Mo (Im-3m), solute Ga on the (110) surface, unreconstructed, with the step along [1-11], on the vicinal (5 4 -1) surface with terraces 11.5 Å wide, one Ga per 8.1 Å of step by RPBE on rescaled PBEsol geometries (remark: the same calculation in r2SCAN+rVV10 missed its lab check) -> energetic preference for the best step site over the best terrace site (positive for accumulation at steps) 0.18 eV, step energy change Δβ per unit length (Ga moved from terrace to step) -22 meV/Å, log10 enrichment factor of the preferred step site over the preferred terrace site from dilute-limit Boltzmann statistics at 25 °C 3.1, log10 enrichment factor of the preferred step site over the preferred terrace site from dilute-limit Boltzmann statistics at 200 °C 2.0, log10 enrichment factor of the preferred step site over the preferred terrace site from dilute-limit Boltzmann statistics at 400 °C 1.4
Al (Fm-3m), N atom adsorption on the (111) surface, (332) vicinal, no reconstruction, step B (close-packed, triangular microfacet), 13.1 Å terraces, 1 N/8.5 Å of step by DFT (PBEsol) (remark: the same calculation in r2SCAN+rVV10 missed its lab check) -> energetic preference for the best step site over the best terrace site (positive for accumulation at steps) 0.15 eV, step energy change Δβ per unit length (N moved from terrace to step) -18 meV/Å, log10 enrichment factor of the preferred step site over the preferred terrace site from dilute-limit Boltzmann statistics at 25 °C 2.5, log10 enrichment factor of the preferred step site over the preferred terrace site from dilute-limit Boltzmann statistics at 200 °C 1.6, log10 enrichment factor of the preferred step site over the preferred terrace site from dilute-limit Boltzmann statistics at 400 °C 1.1
Cu (Fm-3m), palladium as a solute on the (111) face, (332) vicinal, no reconstruction, step B (close-packed, triangular microfacet), 11.7 Å terraces, 1 Pd/7.6 Å of step by r2SCAN+rVV10 on rescaled PBEsol geometries (remark: this method missed its lab check; the binding is too near zero to tell its sign) -> energetic preference for the best step site over the best terrace site (positive for accumulation at steps) -0.05 eV, step energy change Δβ per unit length (Pd moved from terrace to step) 6 meV/Å, log10 enrichment factor of the preferred step site over the preferred terrace site from dilute-limit Boltzmann statistics at 25 °C -0.8, log10 enrichment factor of the preferred step site over the preferred terrace site from dilute-limit Boltzmann statistics at 200 °C -0.5, log10 enrichment factor of the preferred step site over the preferred terrace site from dilute-limit Boltzmann statistics at 400 °C -0.4
W (Im-3m), silicon as a solute on the (110) face, (5 4 -1) vicinal without reconstruction, 11.6 Å wide terraces separated by steps running along [1-11], Si–Si spacing 8.2 Å parallel to the steps by DFT (PBEsol) (remark: the same calculation in r2SCAN+rVV10 missed its lab check) -> energetic preference for the best step site over the best terrace site (positive for accumulation at steps) 0.39 eV, step energy change Δβ per unit length (Si moved from terrace to step) -48 meV/Å, log10 enrichment factor of the preferred step site over the preferred terrace site from dilute-limit Boltzmann statistics at 25 °C 6.6, log10 enrichment factor of the preferred step site over the preferred terrace site from dilute-limit Boltzmann statistics at 200 °C 4.2, log10 enrichment factor of the preferred step site over the preferred terrace site from dilute-limit Boltzmann statistics at 400 °C 2.9
Ir (Fm-3m), cobalt as a solute on the (111) face, (332) vicinal, no reconstruction, step B (close-packed, triangular microfacet), 12.5 Å terraces, 1 Co/8.1 Å of step by RPBE on rescaled PBEsol geometries (remark: the same calculation in r2SCAN+rVV10 missed its lab check) -> energetic preference for the best step site over the best terrace site (positive for accumulation at steps) 0.29 eV, step energy change Δβ per unit length (Co moved from terrace to step) -35 meV/Å, log10 enrichment factor of the preferred step site over the preferred terrace site from dilute-limit Boltzmann statistics at 25 °C 4.9, log10 enrichment factor of the preferred step site over the preferred terrace site from dilute-limit Boltzmann statistics at 200 °C 3.1, log10 enrichment factor of the preferred step site over the preferred terrace site from dilute-limit Boltzmann statistics at 400 °C 2.2